1. LiGaSe2 [I-42d]: DFT-LDA formation energy -0.9 eV/atom
2. AlGaSTe2 [No. 9]: PET-OMat-S (machine-learned potential) formation energy -0.5 eV/atom
3. CaS2Sn [No. 129], started as P21/m: RPA@r2SCAN (remark: doubtful: it includes the strain energy of another functional's geometry) formation energy -1.5 eV/atom
4. Ge2Pb2Sn [No. 44]: r2SCAN+SOC formation energy 0.2 eV/atom
5. MgP3SbSn2Zn [No. 1]: DFT (PBEsol) formation energy -0.2 eV/atom
6. AgI6Na2Y [No. 146]: DFT (PBEsol) formation energy -1.3 eV/atom
7. Br4IIn4Tl [No. 44]: DFT (PBEsol) formation energy -0.7 eV/atom
8. Sc4GaC2Sb [P-6m2]: r2SCAN meta-GGA formation energy -0.8 eV/atom
9. CuSi [Immm]: DFT (PBEsol) formation energy 0.0 eV/atom
10. BrCl4I3N4 [No. 2]: r2SCAN+D3(BJ) formation energy -0.2 eV/atom
11. AsBGaSb [No. 9]: PET-OMAD-S (machine-learned potential) formation energy 0.1 eV/atom
12. AlMo4N2Si [No. 187]: r2SCAN+rVV10 (remark: doubtful: it includes the strain energy of another functional's geometry) formation energy -0.3 eV/atom
13. GaSnYZn [No. 47]: r2SCAN+rVV10 formation energy -0.5 eV/atom
14. LaHBrI [R3m]: LAK (remark: doubtful: it includes the strain energy of another functional's geometry) formation energy -1.8 eV/atom
15. As2Ge2NbZr [No. 99]: DFT (PBEsol) formation energy -0.7 eV/atom
16. Ag2AsLiTe4 [No. 82]: r2SCAN+D3(BJ) (remark: doubtful: it includes the strain energy of another functional's geometry) formation energy -0.2 eV/atom
17. CuV [No. 123]: HSE06 hybrid DFT formation energy 0.2 eV/atom
18. C3HfTaV [No. 44]: r2SCAN meta-GGA formation energy -0.8 eV/atom
19. La3NZn [No. 123]: DFT (PBEsol) formation energy -0.7 eV/atom
20. CNb2Se2 [No. 166]: SCAN+rVV10 formation energy -0.9 eV/atom
21. MgOS5V2 [No. 8]: DFT (PBEsol) formation energy -1.0 eV/atom
22. Al4As4InN [No. 160]: r2SCAN meta-GGA formation energy -0.5 eV/atom
23. Zr6AlSn [P4/mmm]: DFT-LDA (remark: doubtful: it includes the strain energy of another functional's geometry) formation energy -0.4 eV/atom
24. BiBrSe [No. 11]: DFT-LDA formation energy -0.7 eV/atom